Task: estimate the r2SCAN+rVV10 result for In<sub>3</sub>NbTi<sub>4</sub> (space group P4/mmm, tetragonal).
Answer: frequency of ⁹³Nb's highest NQR line 5.11 MHz